Within GGA-PBE, P substituting for N in wurtzite GaN in P63mc (1 in 18) is found to have a lattice constant a of 3.255 Å, a lattice constant c of 5.312 Å, a mean distance from the doped site to its 4 nearest neighbours of 2.228 Å and a change in volume per atom of 3.827 %.
Within GGA-PBE, orthorhombic Ta$_2$AsP in Imm2 (biaxially strained by -1% in the (001) plane (tetragonal {001})) is found to have a lattice constant a of 3.346 Å, a lattice constant b of 3.386 Å and a lattice constant c of 11.71 Å.